PBEsol run on rhombohedral BaScAlB2O7 (R3, #146) finished: formation enthalpy = -2.93 eV atom⁻¹
PBEsol run on monoclinic ordered ZnSi0.5Ge0.5N2 (Pc, #7) finished: formation enthalpy = -0.62 eV atom⁻¹
MACE-MPA-0 (machine-learned potential) run on monoclinic ordered In0.25Ga0.25Al0.5N (Pm, #6) finished: formation enthalpy = -0.78 eV atom⁻¹
r2SCAN+D3(BJ) run on triclinic ordered Al0.5Ga0.5B5N5As (P1, #1) finished: formation enthalpy = -0.96 eV atom⁻¹
PBE+D3(BJ) run on ZnGaAlO4 (Imma) (remark: doubtful: it includes the strain energy of another functional's geometry) finished: formation enthalpy = -2.23 eV atom⁻¹
PBE run on orthorhombic TiSiO4 (titanium orthosilicate) (Cmmm, #65) finished: formation enthalpy = -2.75 eV atom⁻¹
LDA run on monoclinic Al4BSb3As2 (Cm, #8) (remark: doubtful: it includes the strain energy of another functional's geometry) finished: formation enthalpy = -0.09 eV atom⁻¹
optB88-vdW run on FeCo2 (P-3m1) (remark: doubtful: it includes the strain energy of another functional's geometry) finished: formation enthalpy = 0.05 eV atom⁻¹
PBE run on Ti2NbTaAl8 (Cm) (remark: doubtful: it includes the strain energy of another functional's geometry) finished: formation enthalpy = -0.37 eV atom⁻¹
MACE-MPA-0 (machine-learned potential) run on tetragonal Fe6CoPdNi2 (P4mm, #99) (remark: doubtful: it relaxed to a cell whose proportions differ from the given one's by over 8%) finished: formation enthalpy = 0.01 eV atom⁻¹
SevenNet-l3i5 (machine-learned potential) run on Al5Ga7C3 (P1) finished: formation enthalpy = 0.22 eV atom⁻¹
PBE+D3(BJ) run on CeLaTe6 (Amm2) finished: formation enthalpy = -1.05 eV atom⁻¹
MACE-MPA-0 (machine-learned potential) run on monoclinic Hf2ZrGeSi2N8 (C2, #5) finished: formation enthalpy = -1.06 eV atom⁻¹
BLYP run on monoclinic ordered Ge0.75Si0.25O2 (P2/m, #10) (remark: doubtful: it includes the strain energy of another functional's geometry) finished: formation enthalpy = -1.75 eV atom⁻¹
PBE run on monoclinic YLuSi2O7 (C2, #5) finished: formation enthalpy = -3.23 eV atom⁻¹
rev-vdW-DF2 run on monoclinic Sn2BiSb3Te8 (Pm, #6), nanosheet, 1 layer finished: formation enthalpy = -0.15 eV atom⁻¹